Computed values

Crystal & Space group & Case & Theory & Remark & Lowest of the three principal elastic dipole components, charge +1, Fermi level pinned to the VBM (positive = lattice dilation) [eV] & Middle principal elastic dipole moment at charge +1, Fermi level at VBM (sign convention: positive expands the crystal) [eV] & P$_{max}$(q = +1, E$_F$ = E$_{VBM}$), largest eigenvalue of the elastic dipole tensor (positive = expansion) [eV] \\
\hline
α-quartz SiO$_2$ & P3$_2$21 & oxygen-site nitrogen, lowest-energy structure taken separately for each charge & HSE06 & the supercell may bias an open shell's anisotropy; not checked against measurements & -0.8 & 1.2 & 1.8 \\